DFT results

Hf3Ge2 (P4/mbm) was studied in optB88-vdW, where its density of states within about 0.2 eV of the Fermi level equals 0.684 states/eV per atom.

Within vdW-DF, Zr5In (Cmmm) is found to have a density of states within about 0.2 eV of the Fermi level of 1.178 states/eV per atom.

The (100) surface of Nb5Sn (Cmmm) (9.2 Å film) was studied in r2SCAN meta-GGA, where its density of states within about 0.2 eV of the Fermi level equals 0.898 states/eV per atom.

Within MS-PBEl, a (10-10)-oriented LaRhGa surface (P-62m) (12.3 Å slab) is found to have a density of states within about 0.2 eV of the Fermi level of 0.730 states/eV per atom.